{"compound": "B2 VRu", "lab value": "band gap 0 eV (CsCl type, a metal, no gap)", "method": "SOGGA", "calculated bandgap [eV]": 0.00}
{"compound": "Ag5Al", "space_group": "P-3m1", "system": "(11-20) surface, 8.7 Å film", "method": "hybrid DFT (HSE06)", "calculated bandgap [eV]": 0.00}
{"compound": "Ca3La2", "space_group": "R-3m", "system": "(11-20) surface, 7.5 Å film", "method": "hybrid DFT (HSE06)", "calculated bandgap [eV]": 0.00}
{"compound": "ZrP₂O₆F₂", "space_group": "P3̄m1, no. 164", "system": "two-dimensional crystal, 2 ML", "method": "HSE06+D3", "calculated bandgap [eV]": 6.13}
{"compound": "TaNb₃C₂", "space_group": "Pmn2₁, no. 31", "system": "(100) surface plane, d_slab = 9.2 Å", "method": "hybrid DFT (HSE06)", "calculated bandgap [eV]": 0.00}
{"compound": "Mg4Pt2Ga3", "space_group": "C2/m", "method": "WC", "calculated bandgap [eV]": 0.00}
{"compound": "BaPdTe", "space_group": "I41md", "system": "(110) surface, 11.4 Å film", "method": "hybrid DFT (HSE06)", "calculated bandgap [eV]": 1.07}
{"compound": "Ba2CdBi2", "space_group": "Cmc21", "system": "(100) surface, 7.5 Å film", "method": "hybrid DFT (HSE06)", "calculated bandgap [eV]": 0.64}
{"compound": "Cs₂CuAuCl₂Br₄", "space_group": "I4/mmm, no. 139", "system": "(100) surface plane, d_slab = 7.5 Å", "method": "HSEsol", "calculated bandgap [eV]": 1.95}
{"compound": "Sr3SSe2", "space_group": "P-3m1", "system": "(11-20) surface, 4.3 Å film", "method": "DFT (r2SCAN)", "calculated bandgap [eV]": 2.99}
{"compound": "Al₅P₂Sb₃", "space_group": "Imm2, no. 44", "method": "sX-LDA", "calculated bandgap [eV]": 0.77}
{"compound": "Ru₅Ir₄", "space_group": "I4/mmm, no. 139", "system": "(100) surface plane, d_slab = 4.0 Å", "method": "hybrid DFT (HSE06)", "calculated bandgap [eV]": 0.00}
{"compound": "Ga₄TeSe₂S", "space_group": "P2/m, no. 10", "method": "HSE06+D3", "calculated bandgap [eV]": 1.79}
{"compound": "TaMo2CN2", "space_group": "P-6m2", "system": "(11-20) surface, 5.8 Å film", "method": "DFT (PBEsol)", "calculated bandgap [eV]": 0.00}
{"compound": "La4AlInO", "space_group": "I4mm", "method": "AM05", "calculated bandgap [eV]": 0.00}
{"compound": "Cd₃ZnS₃Se", "space_group": "Cm, no. 8", "system": "(010) surface plane, d_slab = 10.2 Å", "method": "HISS", "calculated bandgap [eV]": 3.13}